First-principles data

HfO2 (polar orthorhombic Pca2₁) doped with Gd on 6.25% of the cation sublattice and charge-balanced by vacancies on 1.56% of O sites, (001) film under -3% biaxial strain, one quasirandom Hf30Gd2O63 supercell, lowest of the unconstrained polarization-reversal paths found, 32 f.u. reversed / HSE06 on r2SCAN+rVV10 geometries (remark: not checked against measurements; the path passes a structure below both polar states) / ΔEsw (switching barrier) 25.7 meV per formula unit
hexafluoroacetylacetone (enol) adsorbed on hydroxylated β-Ga2O3(010), with 5.8 terminal OH and 5.8 bridging OH per nm², 0.73 intact molecules per nm² / r2SCAN+rVV10 / E_def,surf 1.68 eV / adsorbate preparation energy 3.36 eV / interaction term of the adsorption energy, with adsorbate and surface in their deformed geometries -6.23 eV / adsorption energy contribution from nonlocal vdW correlation -0.64 eV
the reaction AlCl3* → AlCl2* + Cl* on Al/Ni-terminated NiAl(110) precovered with 3.0 Me-amd per nm², 1.64 nm² cell, Me-amd: N,N'-dimethylacetamidinate / r2SCAN+rVV10//rev-vdW-DF2 (remark: the same calculation in rev-vdW-DF2 missed its lab check on clean surfaces' barriers; the clean surface's cell may differ in width) / ΔETS relative to the clean surface (gas-phase reference for both) 0.30 eV
amorphous In-Ga-Zn-O (In:Ga:Zn = 2:1:3), O atom (bonded to 1 In, 1 Ga and 1 Zn at 1.83 to 2.17 Å), pristine, quenched model 7 / LAK on r2SCAN geometries (remark: such values missed their lab check; a learned potential made the glass) / C_Q(¹⁷O) 3.09 MHz
gaseous CoCp(NCMe), name: (acetonitrile)(cyclopentadienyl)cobalt / G0W0@ωB97X-D3(BJ)//ωB97X-D3(BJ) (remark: not checked against measurements; a ground state's spin is unsure) / binding energy of occupied level 25, counted from the highest, with levels of like energy grouped 17.2 eV / binding energy of occupied level 26, counted from the highest, with levels of like energy grouped 17.3 eV / binding energy of occupied level 27, counted from the highest, with levels of like energy grouped 17.7 eV / binding energy of occupied level 28, counted from the highest, with levels of like energy grouped 22.1 eV / binding energy of occupied level 29, counted from the highest, with levels of like energy grouped 24.6 eV / binding energy of occupied level 30, counted from the highest, with levels of like energy grouped 26.6 eV
the gas-phase ligand exchange InF3 + SiH2Cl2 → InHF2 + SiHCl2F / ωB97X-D3(BJ) / d(In–H) of the new bond in the first product 1.68 angstrom / Mayer bond order between the newly bonded In and H atoms in the first product 0.96 / Hirshfeld atomic charge of indium in product 1 0.80 e / Si–F internuclear separation for the new bond in the second-listed product 1.59 angstrom / Mayer bond order of the new Si-F bond in the second product 1.15 / Hirshfeld charge of the silicon atom in the second product 0.43 e
hydroxylated α-Al2O3(1-102), with 4.1 terminal OH and 4.1 bridging OH per nm², reaction O-H* + TiCl4 → O-TiCl3* + HCl (first ligand exchange), 1.22 nm² cell / r2SCAN+rVV10 (remark: not checked against measurements) / ΔE_ads of the pre-reaction complex (negative when bound) -1.69 eV
β-Si3N4, Al–Si defect pair (Al_Si–Si_N), charge +1, spin 1/2, on the N site with 3 Si at a mean 1.73 Å, about C1 symmetry, nucleus: Si with 3 N at 1.71 to 1.73 Å and 1 Si at 2.21 Å, 2.21 Å from the atom with the most spin / r2SCAN on HSE06 geometries (remark: this charge is never the stable one) / local spin population from Voronoi analysis 0.028 electrons
adsorbate-free wurtzite-structure ZnO(10-10), ordered monolayer of the phosphonic acid C6H2F5O3P (R-PO(OH)2 → RPO3H* + H*, R = pentafluorophenyl, H* on a surface anion), molecules packed at 2.39 per nm², 2 to a cell / rev-vdW-DF2 (remark: this kind of calculation missed its lab check; such tilts were far too large; protons moved, so the layer isn't quite the equation's product) / avg. tail tilt vs. surface normal 42 degrees
SiF3-CH=CH2 Si-C bond cleaved by HF2⁻ in water (cluster model of an as-made or plasma-treated low-k film), with 3 extra explicit water molecules and 1 M etchant, via an associative route / LC-ωPBE-D3(BJ)/SMD//B3LYP-D4 (remark: this method missed its lab check; no saddle was found, so a constrained structure stands in for it) / free energy of the Si–F bond-forming transition state TS1 relative to the isolated reactants at 25 °C 33.3 kJ/mol
Ge(100)-(2×1), with one SH and one H on each dimer, and every SH on the same side of the row, band of the torsion of SH bonded to Ge (one mode per cell) at the reacting site after the step S-H* + Hf(NMe2)4 → S-Hf(NMe2)3* + HNMe2, 1.3 nm² cell / r2SCAN+rVV10 (remark: the product may have lower forms) / wave number (harmonic) 358 cm-1 / harmonic wavenumber after deuteration (H → D) 263 cm-1
bilayer of GaSe-type GaInS2 (S-In-Ga-S from the bottom) on SnS2 in AbC BaaB stacking, stacking written from the bottom layer up, anion sites capitalized, lattice mismatch fully accommodated by strain / rev-vdW-DF2 with spin-orbit coupling (remark: not checked against measurements) / valence-band maximum (VBM) energy referenced to the upper vacuum level, at a fraction 0.28 of the path from Γ to K -6.262 eV / layer-resolved VBM weight (layer 1, numbered bottom to top) 18 % / layer-resolved VBM weight (layer 2, numbered bottom to top) 82 % / CBM at M vs. vacuum (top surface) -5.173 eV / CBM weight on layer 1 from the bottom 98 % / CBM weight on layer 2 from the bottom 2 %
polar o-ZrO2 co-doped on the cation sublattice with Mg (3.12%) and Nb (6.25%), zero stress, single Zr29Nb2MgO64 SQS, homogeneous polarization switching via Pbcm, O ions crossing the cation planes / DFT (LDA) (remark: not checked against measurements) / ΔEsw (switching barrier) 125.4 meV per formula unit / energy of the switched state relative to the initial state, with the dopant sites unchanged -1.2 meV per formula unit / c-axis spontaneous polarization, half the polarization change on switching 66.7 μC cm⁻²
amorphous In-Ga-Zn oxide (In:Ga:Zn = 5:1:6), O atom (bonded to 4 In; 3.27 Å from the defect) at an O vacancy holding one H (charge -1; as H on metal; the missing O was bonded to 4 In; nearest metals In at 1.5 Å, In at 2.1 Å, In at 2.2 Å, In at 2.5 Å and Zn at 3.7 Å) / DFT-r2SCAN (remark: not checked against measurements; a learned potential made the glass; it may ionize in a larger cell; metals trap two of the electrons, and in HSE06 such forms are almost never as stable as charge +1; without the cell's charged background, about 0.2 eV higher per unit of positive charge; with the core hole its sign may differ) / O 1s binding energy shift in the initial-state approximation, relative to the O mean in the pristine film -0.03 eV / change in the atom's initial-state O 1s binding energy on introducing the defect -0.11 eV
SiO2 on Si(001) under 1.5% biaxial compression, O atom (bonded to 2 Si at 1.61 to 1.63 Å with an angle of 140°; 1.6 Å from the defect's centre; 2.9 Å into the amorphous SiO2 from the interface) at a Si dangling bond (backed by three O) (charge 0; spin moment 1 μB; 3.3 Å into the amorphous SiO2 from the interface) in a stack / HSE06 ΔSCF (remark: atoms' shifts narrowly missed their lab check; one small model of the interface; the mean of any spin-split line) / O 1s core-level shift relative to the same atom in the defect-free structure -0.12 eV
the sublimation 1/2 Ga2(C7H17N2O)2(Me)4(s) → GaC9H23N2O(g) (C7H17N2O has SMILES CN(C)CC([O-])CN(C)C), molecular crystal, space group P-1, 1 formula unit per primitive cell, hypothetical packing copied from the In analogue, an ordered model of a disordered crystal / r2SCAN-D4//rev-vdW-DF2 (remark: the same calculation in rev-vdW-DF2 missed its lab check on differences between like compounds) / solid-to-gas enthalpy change at 298 K 110.3 kJ/mol